Crystal & Space group & Functional & Result \\
\hline
Ca2Pt2Cd & Immm & r2SCAN+rVV10 & E_hull (compound itself excluded from the hull) -27 meV/atom \\
Pt2BeSi3 & P-4m2 & r2SCAN meta-GGA & E_hull (compound itself excluded from the hull) 24 meV/atom; electronic density of states at the Fermi level N(EF) 0.29 per eV per atom \\
LiGe2As3 & Cc & r2SCAN+D4 & E_hull (compound itself excluded from the hull) 34 meV/atom \\
Cs2Mg(TeO3)2 & R-3m & r2SCAN+rVV10 & E_hull (compound itself excluded from the hull) 28 meV/atom \\